Simulation summary

An O atom (neighbours Ga at 1.83 Å (which has 4 O), Zn at 2.00 Å (5 O), In at 2.12 Å (4 O); 2.41 Å from the defect) at an O vacancy holding one H (charge 0; as H on metal; the missing O was bonded to 1 In and 2 Ga; nearest metals Ga at 1.7 Å, In at 2.3 Å, Ga at 2.5 Å, Ga at 3.5 Å and Zn at 3.6 Å) in amorphous InGaZnO4 of low density (5.53 g/cm³) was studied in HSE06 on r2SCAN geometries (remark: a learned potential made the glass; it may ionize in a larger cell; this form is never the stable one in HSE06), where its local s spin magnetization inside the PAW sphere equals 0.006 electrons and its p component of the local spin magnetization in the PAW sphere equals 0.050 electrons.
The reaction O-H* + Ru(EtCp)2 → O-Ru(EtCp)* + EtCpH (Ru(EtCp)2 = bis(ethylcyclopentadienyl)ruthenium) at a full inhibitor layer of butylphosphonic acid (bound by BuPO3H2 + OH* → PC4H10O3* + H2O; 4.5 per nm²) on hydroxylated m-ZrO2(-111) surface (4.5 bridging OH/nm²) (1.33 nm² slab cell, gas phase at 10 Pa) was studied in transition-state theory on optB88-vdW//r2SCAN+rVV10 (remark: not checked against measurements; from a constrained structure, not a true saddle; the final products' energy is unknown; the reference layer relaxed to a lower form; with estimated vibrations), where its log10(r_net / s⁻¹) per site at 150 °C, competing reactions neglected equals -107.8, its log10(r_net / s⁻¹) per site at 250 °C, competing reactions neglected equals -87.6 and its log10(r_net / s⁻¹) per site at 350 °C, competing reactions neglected equals -73.8.
The reaction Ta-O + HF → Ta-F + H-O of one molecule with one Ta-O bond in amorphous Ta2O5 (at one 2.07 Å bond picked as typical, with the attacked Ta bonded to 6 O, and the leaving O to 3 Ta at angles of 106° and 106° to the bond) was studied in r2SCAN+rVV10 (remark: a learned potential made the glass; other bonds change too; the attacked bond doesn't fully break), where its zero-point energy correction to the reaction energy (relative to the free gas and the empty glass) equals 0.12 eV.
The ligand transfer F* + SiCl2(CH3)2 → Cl* + SiFCl(CH3)2, which hands Cl to a top Y atom (originally bonded to 8 F) on (010) surface of YF3 (simulation cell with a 1.66 nm² cross-section parallel to the surface) was studied in transition-state theory on HSE06-D3(BJ)//r2SCAN+rVV10 (remark: r2SCAN+rVV10 missed its lab check on barriers; a higher saddle may lie on the way; the saddle covers only a later part of the step), where its log10 of the rate per empty site in s⁻¹ for gas-phase reactant at 1 Torr crossing the barrier at 150 °C equals 1.0, its log10 of the rate per empty site in s⁻¹ for gas-phase reactant at 1 Torr crossing the barrier at 250 °C equals 0.9, its log10 of the rate per empty site in s⁻¹ for gas-phase reactant at 1 Torr crossing the barrier at 350 °C equals 0.9, its log10 of the first-order rate constant in s⁻¹ for reaction of the adsorbed reactant at 150 °C equals 5.8, its log10 of the first-order rate constant in s⁻¹ for reaction of the adsorbed reactant at 250 °C equals 7.0 and its log10 of the first-order rate constant in s⁻¹ for reaction of the adsorbed reactant at 350 °C equals 7.9.
Within r2SCAN-D4//ωB97X-D3(BJ), the dissociative (e,2e) reaction of gas-phase ReOBr leading to neutral ReBr and the O⁺ ion (remark: not checked against measurements; includes a large, rough spin-orbit shift; a ground state's spin is unsure) is found to have a thermochemical threshold at 0 K of 20.68 eV.
Within r2SCAN+rVV10//rev-vdW-DF2, the reaction Ni(tmeda)Cl2* + SiCl3* → Ni(tmeda)Cl* + SiCl4* on Si-terminated NiSi2(111) (tmeda: tetramethylethylenediamine) (remark: this method puts whole depositions too far uphill) is found to have a reaction energy relative to isolated adsorbed species, without coadsorbate interactions of -0.43 eV.
the reaction Ti(CH3CH(CH2)O)(CH3CH(CH3)O)* → Ti(CH3CH(CH3)O)* + CH3CH(CH2)O* on Si/Ti-terminated C54-TiSi2(131) (axes a < b < c) was studied in r2SCAN+rVV10//rev-vdW-DF2 (remark: this method puts whole depositions too far uphill), where its reaction energy relative to isolated adsorbed species, without coadsorbate interactions equals 0.93 eV.
The reaction B2H6(g) → BH3* + BH3(g) (dissociative adsorption; one BH3 stays on the C atom) at the two atoms of one dimer (bare Si and bare C) on otherwise H-covered Si(001)-2×1 (2.36 nm² cell) was studied in RPBE//r2SCAN+rVV10 (remark: r2SCAN+rVV10 missed its lab check on barriers; the saddle covers only part of the step), where its forward reaction barrier from the adsorbed state equals 0.27 eV, its E_TS relative to separated reactants equals 0.39 eV and its energetic span of the reaction path, desorption included (largest rise from any state to a later one) equals 0.39 eV.
Within CCSD(T)//PBE0-D3(BJ), the gas-phase reaction SiMe3(OMe) + HF → SiMe3F + MeOH (remark: not checked against measurements; the barrier from the reactants' complex may be much higher) is found to have a one-step barrier height in enthalpy at 298 K with respect to the free reactants of 76.1 kJ mol⁻¹.
Within transition-state theory on r2SCAN-D4//PBE0-D3(BJ), the gas-phase reaction Sc(iBu)3 → ScH(iBu)2 + Me2C=CH2 (remark: not checked against measurements; the saddle lies below the separated products) is found to have a decadic logarithm of k∞ in s⁻¹ at a temperature of 200 °C of 6.2, a decadic logarithm of k∞ in s⁻¹ at a temperature of 300 °C of 7.5 and a decadic logarithm of k∞ in s⁻¹ at a temperature of 400 °C of 8.3.
the reaction Ru(C6H6)(chd)* → Ru(chd)* + C6H6* on Ru(10-15) (chd: 1,3-cyclohexadiene) was studied in harmonic transition-state theory on optB88-vdW//rev-vdW-DF2 (remark: the same calculation in rev-vdW-DF2 missed its lab check on barriers; no saddle, as the path falls straight to the products), where its base-10 logarithm of the forward reaction rate constant in s⁻¹ at 200 °C equals 13.0, its base-10 logarithm of the forward reaction rate constant in s⁻¹ at 300 °C equals 13.1, its base-10 logarithm of the forward reaction rate constant in s⁻¹ at 400 °C equals 13.1, its log10 of the reverse rate constant in s⁻¹ at 300 °C, per site at unit coverages equals -5.0 and its base-10 logarithm of the reactive sticking coefficient at 300 °C equals 0.0.
An N atom (bonded to 2 C and Ti) of intact adsorbed Ti(NMe2)4 on adsorbate-free Ir (111) facet (adsorbed at an areal density of 0.98/nm²) was studied in r2SCAN+rVV10, where its N-C bond length (min) equals 1.44 Å, its d_max(N–C) equals 1.45 Å, its nitrogen–titanium bond length equals 1.99 Å and its height h above the top non-H atom of the adsorbate-free slab equals 4.5 Å.
Within a collision-limit estimate on r2SCAN-D4//PBE0-D3(BJ), the gas-phase reaction Ti(MeCp)(OiPr)3 → Ti(MeCp)(OiPr)2 + OiPr (remark: not checked against measurements) is found to have a log10 k_∞ (s⁻¹), upper bound, 200 °C of -20.8, a log10 k_∞ (s⁻¹), upper bound, 300 °C of -13.6 and a log10 k_∞ (s⁻¹), upper bound, 400 °C of -8.6.
Within hybrid DFT (HSE06), a sulfur substitutional on nitrogen (S(N)) in beta-Si3N4 (charge -2, spin 1/2, on the N site with 3 Si at a mean 1.74 Å, about C1 symmetry, nucleus: N with 3 Si at 1.71 to 1.80 Å, 1.8 Å from the atom with the most spin) (remark: this charge is never the stable one) is found to have an integrated p spin density inside the atomic PAW sphere of 0.036 electrons.
Within scalar-relativistic LDA, a two-atom system of uncharged N and Pd in free space (energies in the center-of-mass system, collision at zero impact parameter, lowest state found) (remark: not checked against measurements) is found to have a closest-approach distance at 1000 eV of 0.4299 Å and a closest-approach distance at 3000 eV of 0.2789 Å.
Interstitial Mo in C [Fd-3m] (neutral) was studied in PBEsol (partly with r2SCAN force constants) + T-matrix and Boltzmann transport (remark: the same calculation in r2SCAN missed its lab check; rough, as it's largely extrapolated to long waves; from a small supercell, whose images affect the defect strongly), where its κ_L at 300 K with 1 × 10²¹ defects/cm³ equals 110 W/m·K.